First-principles data

With PBEsol, we obtain for the (101̄0) facet of ZrN (P6₃/mmc, #194) (8.2 Å film) a DOS within ~0.2 eV of EF of 0.378 states/eV per atom.
Calculations on substitutional Bi on the S site (next to 3 Cd and 1 Zn) in ordered Cd₀.₅Zn₀.₅S (P3m1, #156) (1 in 18) with mBJ (remark: doubtful) yield a total spin magnetic moment of the cell of 1 μ_B.
Calculations on substitutional Lu on the Sc site in NaScO₂ (I4₁/amd, #141) (1 in 8) with B3LYP yield a computed widest gap in the density of states around EF of 5.554 eV and a computed highest occupied to lowest unoccupied eigenvalue gap of 5.554 eV.
With PBE+D3(BJ), we obtain for a sheet of LaYO₂I₂ (Imma, #74) (2 layers) an average nearest-neighbor distance of 2.645 angstrom, a geometric thickness (center to center of the outermost atoms) of 15.26 angstrom and a mean layer spacing of 9.119 angstrom.
With PBE, we obtain for a neutral Ru-on-Ni antisite in RuNi2AgAl4 (R-3m) (32-atom cell, from the pure elements) a defect formation energy of -0.23 eV.
Calculations on a sheet of AlTaTe₄ (P2/m, #10) (2 layers) with LDA (VWN) (remark: doubtful: the k-mesh, or the interpolation on it, may be too coarse) yield a DOS within ~0.2 eV of EF of 0.278 states/eV per atom.
With PBE, we obtain for a (100) film of Zr₃Si₂ (about 11 Å thick, with Ga for the outermost Si) an average nearest-neighbor distance of 2.684 angstrom, a geometric thickness (center to center of the outermost atoms) of 9.305 angstrom and a nearest-neighbor distance between a substituted site and the rest of the film of 2.598 angstrom.
With PBE, we obtain for substitutional Nb on the Ta site (site 1 of 3) in TaVN₂ (P6̄, #174) (16.7% Nb) a DOS within ~0.4 eV of EF of 0.243 states/eV per atom.